First-principles data

| compound | case | method | remark | thermochemical threshold at 0 K [eV] |
|---|---|---|---|---|
| the gas-phase dissociative ionization e⁻ + Ti(NMe2)2(OH) → Ti(NMe2)2⁺ + OH + 2 e⁻ | - | PBE0-D3(BJ)//ωB97X-D3(BJ) | not checked against measurements | 10.83 |
| ion-pair production in the gas phase (e + ReO₂ → ReO⁺ + O⁻ + e) | - | B2GP-PLYP-D3(BJ)//ωB97X-D3(BJ) | not checked against measurements; a ground state's spin is unsure | 14.29 |
| e + GeFCl → F + GeCl+ + 2e (dissociative ionization, gas phase) | - | CCSD(T)//ωB97X-D3(BJ) | not checked against measurements | 12.82 |
| e + TaH₂Cl₃ → H + TaHCl₃+ + 2e (dissociative ionization, gas phase) | - | CCSD(T)//ωB97X-D3(BJ) | not checked against measurements | 9.91 |
| gas-phase ion-pair formation e⁻ + YCl2(OEt) → YCl2⁻ + OEt⁺ (rearranged) + e⁻ | - | B2GP-PLYP-D3(BJ)//ωB97X-D3(BJ) | not checked against measurements | 9.81 |
| e + YOF → F + YO+ + 2e (dissociative ionization, gas phase) | - | CCSD(T)//ωB97X-D3(BJ) | not checked against measurements | 11.99 |
| gas-phase dissociative ionization e⁻ + Ru(CO)4(PMe3) → Ru(CO)3(PMe3)⁺ + CO + 2 e⁻ | - | ωB97M-V//ωB97X-D3(BJ) | not checked against measurements; far from the other functionals | 7.69 |
| gas-phase dissociative ionization e⁻ + WO2(NEtMe)2 → WO2(NEtMe)⁺ (rearranged) + NEtMe + 2 e⁻ | - | B2GP-PLYP-D3(BJ)//ωB97X-D3(BJ) | not checked against measurements | 11.77 |
| process e⁻ + Rh(OH)₂ → Rh(OH) + OH⁻ (dissociative attachment, gas phase) | - | CCSD(T)//ωB97X-D3(BJ) | not checked against measurements | 1.61 |
| gas-phase dissociative electron attachment e⁻ + TeHMe → TeH + CH3⁻ | - | ωB97M-V//ωB97X-D3(BJ) | not checked against measurements | 2.13 |
| process SiF₂ClBr(g) + e⁻ → SiF₂Cl(g) + Br⁺(g) + 2e⁻ | - | r2SCAN-D4//ωB97X-D3(BJ) | not checked against measurements | 15.88 |
| gas-phase dissociative electron attachment e⁻ + AsH(NMe2) → AsH + NMe2⁻ | - | B2GP-PLYP-D3(BJ)//ωB97X-D3(BJ) | not checked against measurements | 1.92 |
| gas-phase dissociative electron attachment e⁻ + AlH2(NMe2) → AlH2 + NMe2⁻ | - | B2GP-PLYP-D3(BJ)//ωB97X-D3(BJ) | not checked against measurements | 3.62 |
| gas-phase dissociative ionization e⁻ + GaMe(nPr) → Ga(nPr) + CH3⁺ + 2 e⁻ | - | PBE0-D3(BJ)//ωB97X-D3(BJ) | not checked against measurements | 11.50 |
| the gas-phase dissociative electron attachment e⁻ + PHCl2 → PCl2 + H⁻ | - | r2SCAN-D4//ωB97X-D3(BJ) | not checked against measurements | 2.21 |
| dissociative attachment of a free electron to GeBrI (gas phase, products GeBr⁻ and I) | - | PBE0-D3(BJ)//ωB97X-D3(BJ) | not checked against measurements | 1.39 |
| dissociative attachment of a free electron to HOCO (gas phase, products CO₂⁻ and H) | parent molecule: hydroxyformyl radical | B2GP-PLYP-D3(BJ)//ωB97X-D3(BJ) | not checked against measurements | 0.42 |
| the gas-phase ion-pair formation e⁻ + BMe2(OH) → BMe2⁺ + OH⁻ + e⁻ | - | B2GP-PLYP-D3(BJ)//ωB97X-D3(BJ) | not checked against measurements | 10.58 |
| process e⁻ + HfO(OH)₂ → HfO(OH) + OH⁻ (dissociative attachment, gas phase) | - | r2SCAN-D4//ωB97X-D3(BJ) | not checked against measurements | 3.42 |
| process TaCl₃(g) + e⁻ → TaCl₂(g) + Cl⁺(g) + 2e⁻ | - | PBE0-D3(BJ)//ωB97X-D3(BJ) | not checked against measurements; a ground state's spin is unsure | 17.73 |
| dissociative attachment of a free electron to TiCl₂(OH)₂ (gas phase, products TiCl(OH)₂⁻ and Cl) | - | B2GP-PLYP-D3(BJ)//ωB97X-D3(BJ) | not checked against measurements; a ground state's spin is unsure | 3.52 |
| the gas-phase ion-pair formation e⁻ + Ru(allyl)2(CO) → Ru(allyl)2⁻ + CO⁺ + e⁻ | - | r2SCAN-D4//ωB97X-D3(BJ) | not checked against measurements | 14.92 |
| gas-phase dissociative electron attachment e⁻ + tBu-dad → (CH3)2CNCHCHNC(CH3)3 + CH3⁻ | parent molecule: 1,4-di-tert-butyl-1,4-diazabutadiene | r2SCAN-D4//ωB97X-D3(BJ) | not checked against measurements | 2.47 |
| dissociative attachment of a free electron to C₂F₅ (gas phase, products CF₃CF⁻ and F) | parent molecule: pentafluoroethyl radical | PBE0-D3(BJ)//ωB97X-D3(BJ) | not checked against measurements | 3.07 |
| gas-phase ion-pair formation e⁻ + SnH(OMe) → Sn(OMe)⁺ + H⁻ + e⁻ | - | r2SCAN-D4//ωB97X-D3(BJ) | not checked against measurements | 8.41 |
| ion-pair production in the gas phase (e + HfOI → HfI⁺ + O⁻ + e) | - | PBE0-D3(BJ)//ωB97X-D3(BJ) | not checked against measurements | 13.04 |
| gas-phase dissociative electron attachment e⁻ + SnHMe → SnMe + H⁻ | - | r2SCAN-D4//ωB97X-D3(BJ) | not checked against measurements | 1.85 |
| polar dissociation of an isolated V(NH₂)₄ molecule to V(NH₂)₃⁺ and NH₂⁻ by electron impact | - | ωB97M-V//ωB97X-D3(BJ) | not checked against measurements | 9.53 |
| the gas-phase dissociative electron attachment e⁻ + NFBr → NF⁻ + Br | - | CCSD(T)//ωB97X-D3(BJ) | not checked against measurements | 1.21 |
| the gas-phase ion-pair formation e⁻ + IrCl(OH) → IrCl⁺ + OH⁻ + e⁻ | - | PBE0-D3(BJ)//ωB97X-D3(BJ) | not checked against measurements | 11.19 |
| process LuF₃(g) + e⁻ → LuF₂(g) + F⁺(g) + 2e⁻ | - | CCSD(T)//ωB97X-D3(BJ) | not checked against measurements | 23.80 |
| gas-phase dissociative ionization e⁻ + GeH3(NHtBu) → GeH2(NHtBu)⁺ + H + 2 e⁻ | - | r2SCAN-D4//ωB97X-D3(BJ) | not checked against measurements | 9.70 |